First-principles data

1. BaPd(NO2)4·H2O (P21/c): DFT-r2SCAN net moment 0.00 μB per atom
2. InSn2Te3 (P-3m1): DFT-r2SCAN calculated band gap 0.00 eV
3. SrMg9Ag3 (C2/m), (131) face: DFT-r2SCAN surface energy 0.85 J/m²
4. AlThSbO6 (P-31c): DFT-HSE06 energy of formation -2.77 eV per atom
5. TiCuGa2 (P4/mmm), (111) face: DFT-r2SCAN adsorption energy of H by r2SCAN -0.51 eV, adsorption energy of N by r2SCAN -0.98 eV, adsorption energy of H less that of N by r2SCAN 0.465 eV
6. trirutile Cr2WO6, (110) face: r²SCAN+U (remark: with the H2O split) adsorption energy of H2O on a metal or metalloid ion -2.50 eV, adsorption energy of CO on a metal or metalloid ion less that of H2O 1.62 eV
7. YSc2N3 (C2/m): DFT-HSE06 calculated least direct gap 1.79 eV, calculated band gap with spin-orbit coupling 0.96 eV
8. akermanite dicalcium magnesium disilicate: r²SCAN+rVV10, averaged at 300 K mean hole mass 4.21 mₑ